DFT results

Crystal, Space group, System, Functional, Remark, Result
TbMgGa3, Cmcm, -, r2SCAN meta-GGA, 4f levels left out, theoretical band gap 0.00 eV
ScIn(PO4)2, I-4m2, -, HSE06 hybrid DFT, -, volume 10.8 Å³ per atom
NiNb3Si3, C2/m, "(10-1) facet, slab: large", r2SCAN meta-GGA, -, adsorption energy of F by r2SCAN -1.85 eV
ZnLa2BaO5, I4/mcm, -, r2SCAN meta-GGA, -, net magnetic moment 0.00 μB per atom
La2GaN, C2/m, no spin, r2SCAN meta-GGA, -, volume 22.9 Å³ per atom
Sr3Fe2TeO9, P-3m1, -, HSE06 hybrid DFT, -, theoretical band gap 4.03 eV
Au2Pd8Te, C2/m, (112) facet, r2SCAN meta-GGA, -, work function 5.08 eV
Ti5MgN6, C2/m, -, r2SCAN meta-GGA, -, formation energy -1.83 eV per atom
Ba3Te2O9, P63/mmc, substitutional N impurity at the O site (N(O)), "the study of a defect (r2SCAN, along one configuration coordinate)", -, defect's Huang-Rhys factor 20.8; room-temperature width of the acceptor's emission band 0.636 eV
Ca2Sr2As2O, I4/mmm, (001) facet, r2SCAN+rVV10, -, surface energy 0.61 J/m²
Sc2Ba3O6, I4/mmm, -, r2SCAN+rVV10, -, shear modulus 50 GPa; Young's modulus 129 GPa
Bi3SbS6, P21/m, -, a fit to the RPA's screening (on r2SCAN's bands), -, inverse range of the screening 1.21 Å⁻¹
SnIn16Pb7O40, Fmm2, -, r2SCAN meta-GGA, -, formation energy -1.51 eV per atom
Co2MnY2, Cmce, -, the study of a magnetic slab (r2SCAN), -, rise of the most magnetic element's moment at the face -0.28 μB
Cu2Ni, P-3m1, -, DFT (PBEsol), -, volume 10.9 Å³ per atom
BaAl2Sb2O7, R32, (0001) surface, r2SCAN+rVV10, -, semilocal electron affinity 1.21 eV; semilocal ionisation energy 4.90 eV
AlLaCaO4, I4mm, (110) facet, r2SCAN meta-GGA, -, ionization potential 5.72 eV
Mo3Ba4O10, P21, -, r2SCAN meta-GGA, -, density 6.36 g/cm³; energy above competing phases 54 meV/atom; cohesive energy 5.76 eV/atom
ZnGeTeO6, P312, -, r2SCAN+rVV10, -, net magnetic moment 0.00 μB per atom
NiTc3, P63/mmc, -, r2SCAN meta-GGA, -, formation energy -0.12 eV per atom
SnGeO4, I41md, neutral O vacancy, HSE06 hybrid DFT, -, change of the net moment by a vacancy 0.00 μB
Ni15Co4Ge, P4/mmm, interstitial Mg atom (Mg(i)), r2SCAN meta-GGA, -, change of the cell's net moment with one Mg atom added -0.85 μB
CaHfN2, I41/amd, -, r2SCAN meta-GGA, -, formation energy -1.70 eV per atom
PtPr2O4, Cmce, -, r2SCAN meta-GGA, -, volume 14.9 Å³ per atom